We ran GFN1-xTB (tight binding) on Al6AsP5 in P3m1 (at 1 GPa) and found that its average volume per atom is 21.2 Å³ per atom.
When Ga3AlN3As in P3m1 is calculated with PBEsol (remark: without LO-TO splitting), the ω_max(Γ) is 716 1/cm.
We ran PBEsol on F2K3N4Na in Cm and found that its average volume per atom is 16.7 Å³ per atom.
When S2Sc3 in R-3m (uniaxial strain ε = +1.2% along [0001]) is calculated with HISS, the theoretical VBM–CBM gap is 0.00 eV.